Simulation summary

Task: estimate the rev-vdW-DF2 result for an Al(CH3) adsorbate on Al-terminated Al3Ti(110) bearing 10.7 C atoms nm⁻² (surface cell area 1.4 nm²) (remark: the surface itself rearranges; the layer has a lower arrangement that the search missed; may include a further rebuilding of the surface).
Answer: ΔWF on adsorption 0.04 eV and harmonic ν_max of the adsorbate 3006 cm⁻¹

Q: What does rev-vdW-DF2 give for adsorbed CoCl on CoAl(110) (mixed Al/Co termination, Al precoverage 14.3 nm⁻²) (surface cell area 0.91 nm²) (remark: the surface itself rearranges; an adsorbed state may be short-lived)?
A: The ΔWF on adsorption is 0.59 eV and the harmonic ν_max of the adsorbate is 299 cm⁻¹.